Calculated properties

gaseous SiMe(OH)3, name: trihydroxy(methyl)silane
functional: ωB97X-D3(BJ)
maximum O-Si-O angle: 113 degrees